According to DFT-LDA, a Te-for-As substitution (site 1 of 2) in In3PAsSb [Pm, No. 6] (1 out of 4) (remark: doubtful: it includes the strain energy of another functional's geometry) has a substitution energy of 0.3 eV.

At the r²SCAN+D3(BJ)-ATM level, a P-for-Se substitution (site 4 of 6) in ZrSn4S4Se6 [P3m1, No. 156] (1 out of 18) shows a substitution energy of 2.1 eV.

According to PET-OMat-S (machine-learned potential), a Mn-for-Co substitution in LaIrCoSi2 [I-4m2, No. 119] (1 out of 5) has a substitution energy of 0.2 eV.

At the hybrid DFT (HSE06) level, a Pb-for-Sn substitution (6-fold site) in Sn3As2Se6 [P-3, No. 147] (1 out of 9) (remark: doubtful: it includes the strain energy of another functional's geometry) shows a substitution energy of -0.5 eV.

At the hybrid DFT (HSE06) level, a Ga-for-Si substitution in chalcopyrite zinc silicon arsenide (1 out of 8) (remark: doubtful: it includes the strain energy of another functional's geometry) shows a substitution energy of 0.4 eV.

At the r²SCAN+D3(BJ) level, an Al-for-Hg substitution (next to 2 Se and 2 Te) in ordered Cd0.6Hg0.4Se0.8Te0.2 [P1, No. 1] (1 out of 6) (remark: doubtful: it includes the strain energy of another functional's geometry) shows a substitution energy of -0.7 eV.

At the DFT (PBEsol) level, a Sn-for-In substitution (site 1 of 2) in Pd12CuIn3 [P4/mmm, No. 123] (1 out of 6) shows a substitution energy of -0.3 eV.

According to DFT (r2SCAN), a Ge-for-In substitution (next to 3 Ag, 12 Cu and 1 In) in AgCu8In3 [P3m1, No. 156] (1 out of 9) has a substitution energy of 0.9 eV.